{"formula": "MgTe", "sg": "I4/mmm", "case": "Sb substituting for Mg, under +1.5% of biaxial strain in the (001) plane, 12.5% Sb", "xc": "HSE06 hybrid DFT", "remark": "doubtful", "total spin magnetic moment of the cell [μB]": 0.455, "maximum atom-resolved spin moment [μB]": 0.077}
{"formula": "GaAl2PAs2", "sg": "I-4m2, No. 119", "xc": "DFT-LDA", "electron effective mass [m₀]": 0.10}
{"formula": "TiSn2S4Se2", "sg": "P-3m1, No. 164", "xc": "PBE+D3(BJ)", "lattice constant a [angstrom]": 3.635, "c-axis length [angstrom]": 17.37}
{"formula": "WCrB8", "sg": "C2/m, No. 12", "xc": "GGA-PBE", "lattice constant a [angstrom]": 7.474, "lattice constant b [angstrom]": 2.926, "c-axis length [angstrom]": 7.444}
{"formula": "NaMo3Se3", "sg": "P6_3/m, No. 176", "case": "(0001) surface plane, slab thickness = 4.5 Å", "xc": "GGA-PBE", "remark": "doubtful", "work function φ [eV]": 4.22}
{"formula": "ordered W0.25Mo0.75S2", "sg": "Pmm2, No. 25", "case": "neutral W-on-Mo antisite defect (WMo) (site 2 of 3), 24-atom simulation cell, with respect to the elemental phases", "xc": "rev-vdW-DF2", "ΔEf [eV]": 0.19}
{"formula": "HfNiSi", "case": "(110) film, about 10 Å thick (on the ordered crystal's own axes), with Sc for the outermost Hf", "xc": "GGA-PBEsol", "mean nearest-neighbour distance [angstrom]": 2.392, "thickness between the outermost atoms [angstrom]": 8.231, "shortest interatomic distance between a substituted site and the remainder of the film [angstrom]": 2.415}
{"formula": "rutile MoO2", "sg": "P42/mnm", "case": "(001) surface, 4.0 Å film", "xc": "r2SCAN+rVV10", "remark": "doubtful", "work function φ [eV]": 3.42, "lab value": "MoO2 (P21/c): work function 5.9 eV (photoemission spectroscopy)"}
{"formula": "ScSiGeNbTe8", "sg": "Cm, No. 8", "xc": "GGA-PBEsol", "formation energy per atom [eV per atom]": -0.38}
{"formula": "HfZr2CN2", "sg": "P3m1, No. 156", "case": "neutral Hf-on-Zr antisite defect (HfZr) (next to 6 N), 24-atom simulation cell, with respect to the elemental phases", "xc": "GGA-PBEsol", "remark": "doubtful: it includes the strain energy of another functional's geometry", "ΔEf [eV]": -0.04}
{"formula": "MgAg3", "sg": "I4/mmm, No. 139", "xc": "GGA-PBE", "N(E) within ~0.2 eV of EF [states/eV per atom]": 0.284, "avg. Fermi velocity vF [10⁵ m/s]": 12.89}
{"formula": "PtPd2", "sg": "I4/mmm, No. 139", "case": "(001) surface plane, slab thickness = 5.9 Å", "xc": "r2SCAN meta-GGA", "calculated band-gap energy [eV]": 0.00}
{"formula": "PtSiS", "sg": "P2_13, No. 198", "case": "neutral Si vacancy (VSi), 24-atom supercell", "xc": "r2SCANh", "calculated HOMO-LUMO gap [eV]": 0.902}
{"formula": "Ag3In", "sg": "P-3m1, No. 164", "case": "(10-10) surface plane, slab thickness = 5.2 Å", "xc": "r2SCAN meta-GGA", "calculated band-gap energy [eV]": 0.00}
{"formula": "SnSiO4", "sg": "Cmmm", "case": "neutral O vacancy (4-fold site), 24-atom cell, from the pure elements", "xc": "GGA-PBEsol", "ΔEf [eV]": 3.59}
{"formula": "C49 TiSi2", "sg": "Cmcm, No. 63", "case": "(100) surface plane, slab thickness = 5.3 Å", "xc": "DFT-LDA", "remark": "doubtful: it includes the strain energy of another functional's geometry", "surface energy σ [J/m^2]": 2.47}